Calculated properties

Q: What does RPBE//r²SCAN+rVV10 give for the reaction P(SiH3)3(g) → P(SiH3)2* + SiH3* (dissociative adsorption; the two halves go to the two atoms of one dimer) at whichever two nearby dimer atoms give the lowest path (bare Si and bare Si) on clean Si(001) 2×1 (periodic surface cell, 2.36 nm²) (remark: not checked against measurements)?
A: The adsorption energy of the reactant before it reacts (negative values mean binding) is -0.47 eV, the E(product) − E(separated reactants) is -1.34 eV and the energy of reaction from isolated reactants to product, at the best site identified is -1.45 eV.